Calculated properties

clean (110) facet of NiAl, ordered monolayer of the carboxylic acid C5H10O2 (R-COOH → RCOO* + ½ H2, R = butyl), molecules packed at 3.46 per nm², 2 to a cell by rev-vdW-DF2 -> no. of gauche bonds in tails 0 per cell, average number of bonds anchoring the adsorbate to the surface 2 per molecule, avg. bond length, adsorbate O to substrate Al 1.90 Å
clean Ta(110) single-crystal surface, ordered monolayer of the amine C18H39N (R-NH2 → RNH2*, R = octadecyl), molecules packed at 3.72 per nm², 2 to a cell by rev-vdW-DF2 -> no. of gauche bonds in tails 0 per cell, average number of bonds anchoring the adsorbate to the surface 1 per molecule, avg. bond length, adsorbate N to substrate Ta 2.33 Å
clean Ni(111) single-crystal surface, ordered monolayer of the carboxylic acid C12H24O3 (R-COOH → RCOO* + ½ H2, R = 11-hydroxyundecyl), molecules packed at 4.81 per nm², 1 to a cell by rev-vdW-DF2 -> no. of gauche bonds in tails 0 per cell, average number of bonds anchoring the adsorbate to the surface 2 per molecule, avg. bond length, adsorbate O to substrate Ni 1.94 Å
4H-SiC(0001), with one OH on each top Si atom, ordered monolayer of the silanetriol C12H25F3O3Si (O-H* + R-Si(OH)3 → O-Si(OH)2R* + H2O, R = 12,12,12-trifluorododecyl), 4.07 molecules per nm², 1 per cell by rev-vdW-DF2 (remark: on the hexagonally stacked one of this polytype's two terraces; the silanes aren't cross-linked) -> no. of gauche bonds in tails 0 per cell, average number of bonds anchoring the adsorbate to the surface 1 per molecule, Si(molecule)–O(surface) bond length 1.65 Å